Task: estimate the PBE result for CdGeS2 in Pm.
Answer: formation energy referenced to the R3m phases of GeS and CdS -11.18 meV/atom